Computed values

When (001)-oriented polar orthorhombic Hf0.5Zr0.5O2 (space group Pca2_1) between short-circuited titanium-terminated TiN(111) electrodes (8 cation planes thick, ordered alloy, rock-salt TiN strained to fit the film, single domain, polarization counted from cubic fluorite, with Si in place of all the outermost cations at its top interface, polarized away from the top interface) is calculated with r2SCAN+rVV10 (remark: not checked against measurements; an interface reacted; the film became distorted at an interface), the electric field across the film thickness (negative when opposing the polarisation) is -6.9 MV/cm. We ran optB88-vdW on rev-vdW-DF2 geometries on an ordered monolayer of the thiol C6H6S (R-SH → RS* + ½ H2, R = phenyl) on bare Ir(111) (remark: not checked against measurements; a thicker slab probably binds a little more strongly; a small difference, which magnifies errors) and found that its incremental reaction energy per added molecule (3.93 → 4.49 nm⁻², negative if exothermic) is -0.4 eV and its incremental reaction energy per added molecule (4.49 → 5.24 nm⁻², negative if exothermic) is -0.5 eV. We ran r2SCAN+rVV10 on rescaled r2SCAN geometries on I bound to the Ni vacancy in Ni3Al in Pm-3m (I with 11 Ni and 1 Al neighbors, one Al leaving its site to form the antisite Al_Ni) (remark: not checked against measurements; run without spin, though r2SCAN would give the crystal moments; the lowest interstitial has a host atom off its site, which may take a high barrier to reach; in the undisturbed crystal it would dissolve less, bind to vacancies much more strongly and perhaps move faster; the small cell strains the interstitial, raising its energy) and found that its binding energy Eb between the vacancy and the I interstitial (zero-point vibrations omitted, positive if binding is favourable) is 5.32 eV and its energy released when the vacancy captures an interstitial I atom (positive if exothermic, with r²SCAN zero-point correction) is 5.32 eV. We ran PBEsol + Kubo-Greenwood on randomly placed Cu atoms on Ti sites in TiN in Fm-3m (12.0 per 100 lattice sites, or 24% of the Ti sites, atoms at rest, averaged over directions) and found that its residual (zero-temperature) resistivity is 237 μΩ cm and its specific residual resistivity of the defects ρ0/c is 20 μΩ cm per % of sites. When a Zn atom (bonded to 4 O; 3.40 Å from the defect) at an O vacancy with one H 2.4 Å away (charge -1; as H on metal; the missing O was bonded to 2 In, 1 Ga and 1 Zn; the metals nearest to the vacant site are In at 1.7 Å, Ga at 1.9 Å, Zn at 2.3 Å, In at 2.6 Å and Zn at 3.4 Å) in amorphous In-Ga-Zn-O (In:Ga:Zn = 1:3:6) is calculated with HSE06 on r2SCAN geometries (remark: such values missed their lab check; a learned potential made the glass; it may ionize in a larger cell; metals trap two of the electrons, and in HSE06 such forms are almost never as stable as charge +1), the C_Q(⁶⁷Zn) is 24.0 MHz. We ran HSE06 on copper incorporated on the zirconium sublattice in HfZrO4 in Cmmm (remark: this method missed its lab check on levels) and found that its luminescence band width at 300 K for capture of an electron by the defect with charge -1 is 0.69 eV. When a Mo atom (bonded to 2 O and 2 Cl, and to O and F of the surface) of intact adsorbed MoO2Cl2 on wurtzite ZnO(10-10) face after fluorination to 11.9 F atoms per nm² (at a coverage of 0.75/nm²) is calculated with r2SCAN ΔSCF on r2SCAN+rVV10 geometries (remark: not checked against measurements; the surface is metastable, as it has a lower form; partly dissociated, with a bond stretched by over 18%; at best metastable, as a reacted form is lower; a bond of the surface opens; less sure, as electrons probably drifted into a level that the hole pulls down; functionals disagree widely; less sure for a transition metal in a compound), the binding-energy shift ΔEB of the Mo 3d5/2 level from that of Mo bound to 2 O and 2 Cl in gaseous MoO2Cl2 is -0.46 eV and the Mo 3d5/2 binding energy shift due to final-state effects (reference: Mo attached to 2 O and 2 Cl in an isolated MoO2Cl2 molecule) is -1.94 eV. We ran HSE06-D3(BJ) on r2SCAN+rVV10 geometries on a WSSe homobilayer with atomic sequence S-W-Se-Se-W-S from the bottom, stacked midway between AbA BcB and AbA CaC (2 GPa out-of-plane compression, bottom-to-top site notation, anions capitalized) (remark: not checked against measurements; sensitive to the layer spacing, which this method didn't relax) and found that its generalized stacking fault energy (enthalpy) relative to AbA BcB is 38.77 meV per unit cell. We ran r2SCAN ΔSCF on r2SCAN+rVV10 geometries on a C atom (in C14H20HfO; bonded to 2 C and Hf, and to Mo of the surface) of reacted Hf(MeCp)2Me(OMe) (rearranged) on adsorbate-free Mo(110) (at a coverage of 0.65/nm²) (remark: its lab check passed, but had no case like this; other products may be lower) and found that its BE(C 1s) relative to the Fermi edge with single-line experimental calibration is 283.19 eV. When Hf0.75Zr0.25O2 (polar orthorhombic Pca2₁) doped with Y on 12.5% of the cation sublattice and charge-balanced by vacancies on 3.12% of O sites (zero stress, single Hf21Zr7Y4O62 SQS, single domain, axis 1 ∥ long axis, axis 3 ∥ P (fluorite reference)) is calculated with r2SCAN (remark: not checked against measurements), the stiffness tensor element c11 is 333 GPa, the stiffness tensor element c22 is 380 GPa, the stiffness tensor element c33 is 386 GPa, the stiffness tensor element c23 is 130 GPa, the stiffness tensor element c13 is 109 GPa and the stiffness tensor element c12 is 139 GPa. When the 8-formula-unit SrTiO3 perovskite supercell with 1 Na substituted for Sr and 1 Ta for Ti (Cm structure, one quasi-random supercell, no external stress, pseudo-cubic axes a, b, c from shortest to longest) is calculated with PBEsol (remark: the same calculation in r2SCAN+rVV10 missed its lab check; the cell is polar, so this may be a frozen ferroelectric's response; omits the quantum motion that keeps real SrTiO3 non-polar), the soft phonon frequency for polarization along a is 94 1/cm, the wavenumber of the soft transverse optical phonon polarised along b is 31 1/cm, the soft-mode frequency along the c axis is 31 1/cm, the soft-mode share of the a-axis lattice permittivity is 0.11, the fraction of the b-axis ionic permittivity due to the soft mode is 0.12 and the relative contribution of the soft mode to the lattice dielectric constant along c is 0.12. We ran binary-encounter-Bethe (BEB) theory on Hartree-Fock orbitals with an ωB97M-V threshold on gaseous BMe2(NC4H8) (name: dimethyl(pyrrolidino)borane) (remark: not checked against measurements) and found that its electron-impact ionisation rate coefficient for Maxwellian electrons at kT = 2 eV is 4e-16 m³/s, its electron-impact ionisation rate coefficient for Maxwellian electrons at kT = 3 eV is 3.3e-15 m³/s, its electron-impact ionisation rate coefficient for Maxwellian electrons at kT = 5 eV is 2.3e-14 m³/s and its electron-impact ionisation rate coefficient for Maxwellian electrons at kT = 10 eV is 1.3e-13 m³/s. We ran transition-state theory on r2SCAN+rVV10 on W/Au(100), single adatom at a close-packed step (remark: this method missed its lab check on barriers; the adatom is metastable, as it's lower once it enters or rearranges the surface) and found that its hopping rate per path along the step edge, at its foot, at 25 °C is 4.8 s⁻¹, its hopping rate per path along the step edge, at its foot, at 100 °C is 1100 s⁻¹, its hopping rate per path along the step edge, at its foot, at 250 °C is 590000 s⁻¹ and its hopping rate per path along the step edge, at its foot, at 400 °C is 1.9e+07 s⁻¹. We ran ωB97X-D3(BJ) on gaseous PdCl2(tmeda)⁺ (doublet, cation of: dichloro(tetramethylethylenediamine)palladium) and found that its E_ZPE is 6.337 eV. When Ge on Al's site next to Hf on Al's site in α-Al2O3 in R-3c (charge -1, spin 1/2, about C3 symmetry, nucleus: Ge with 3 O at 2.01 Å, part of the defect and with the most spin) is calculated with DD-PBE0 on HSE06 geometries, the nuclear quadrupole coupling constant CQ of ⁷³Ge is 151 MHz and the spin density integrated over the atom's Voronoi cell is 0.453 electrons. We ran r2SCAN on Ar segregant at the N-terminated Cu(111)/TiN(111) coincidence interface (one impurity atom per 0.66 nm², near-coincidence match of 4:3 surface cells, in-plane rotation 30°, misfit accommodated by straining TiN -2.4% and -2.4%) (remark: this method missed its lab check; an idealized interface, with no sites tried inside the TiN) and found that its effect of solute on work of separation, per solute atom, Rice-Wang (positive = cohesion-enhancing, negative = embrittling), TiN-side fracture surface carrying the solute is -5.26 eV and its change in interfacial work of separation ΔW_sep per area, solute on the TiN side after fracture is -1.27 J/m2.